How well do first-principles methods describe NpN (Fm-3m)?

Density
- calculated, r2SCAN: 13.63 g/cm³
- calculated, PBEsol: 15.12 g/cm³
- lab: 14.191 g/cm³ (X-ray density)
- lab: 14.1 g/cm³ (NaCl type)

Formation energy
- calculated, r2SCAN: -1.555 eV/atom
- calculated, PET-OMat-S (machine-learned potential): -1.216 eV/atom
- calculated, LDA: -1.133 eV/atom
- calculated, MACE-MPA-0 (machine-learned potential): -1.19 eV/atom
- calculated, PBEsol: -1.064 eV/atom
- calculated, MS-PBEl: -0.79 eV/atom
- lab: -305 kJ/mol, or -1.58 eV/atom (formation enthalpy, 298.15 K, assessed value, from vaporisation data near 2000 K, vapour pressure measurements)